wurtzite GaN [P63mc], interstitial Ag, net spin 1 μB at charge +2 and 0 μB at charge +1 / r2SCAN (remark: one charge would lose its carrier to a band) / mass-weighted atomic displacement between the relaxed +2 and +1 charge states: 1.96 amu^½ Å / maximum atomic displacement between charge states +2 and +1: 0.13 angstrom
m-HfO$_{2}$, $\mathrm{Re_{Hf}}$, net spin 2 μB at charge -1 and 3 μB at charge -2 / HISS (remark: one charge is never the lowest (negative U); the spin is unsure) / mass-weighted atomic displacement between the relaxed -1 and -2 charge states: 13.07 amu^½ Å / maximum atomic displacement between charge states -1 and -2: 0.89 angstrom
4H-SiC, $\mathrm{Ag_{i}}$, net spin 1 μB at charge 0 and 0 μB at charge -1, in a metastable form at charge 0 / HISS (remark: one charge is never the lowest (negative U)) / mass-weighted atomic displacement between the relaxed 0 and -1 charge states: 0.99 amu^½ Å / maximum atomic displacement between charge states 0 and -1: 0.09 angstrom
diamond cubic Si [Fd-3m], vacancy of Si next to interstitial O, net spin 1 μB at charge +1 and 0 μB at charge 0 / HSE06 / mass-weighted atomic displacement between the relaxed +1 and 0 charge states: 5.68 amu^½ Å / maximum atomic displacement between charge states +1 and 0: 0.68 angstrom
quartz (SiO$_{2}$) [No. 154], $\mathrm{O_{i}}$-$\mathrm{H_{i}}$ associate, net spin 1 μB at charge 0 and 0 μB at charge -1, in a metastable form at charge 0 / r2SCAN / mass-weighted atomic displacement between the relaxed 0 and -1 charge states: 6.56 amu^½ Å / maximum atomic displacement between charge states 0 and -1: 0.77 angstrom
β-Si$_{3}$N$_{4}$ [No. 176], $\mathrm{Ir_{i}}$, net spin 1 μB at charge +2 and 2 μB at charge +1 / HSE06 / mass-weighted atomic displacement between the relaxed +2 and +1 charge states: 1.88 amu^½ Å / maximum atomic displacement between charge states +2 and +1: 0.21 angstrom